Calculated properties

When niobium(IV) bromide (NbBr₄) in #12 (+3% biaxial strain in the (100) plane) is calculated with rev-vdW-DF2, the strain energy Es is 6.160 meV/atom and the half-trace of the in-plane stress tensor (compression negative) is 1.127 GPa.

We ran EAM (force field) on Co₉MoTa₂ in #160 (+1.6% biaxial strain in the (0001) plane) and found that its strain energy Es is 6.687 meV/atom and its half-trace of the in-plane stress tensor (compression negative) is 5.280 GPa.